Calculated properties

With hybrid DFT (HSE06), we obtain for YPdP (F-43m) an average electron effective mass of 0.41 m_0.
With DFT-PBEsol, we obtain for ScIn2AlN4 (Amm2) an average electron effective mass of 0.19 m_0.
Calculations on K3AgZn2Se4 (Cm) with DFT-PBEsol yield an average electron effective mass of 0.20 m_0.
Calculations on MgHgO2 (R-3m) with PBEsol+D3(BJ) yield an average electron effective mass of 0.40 m_0.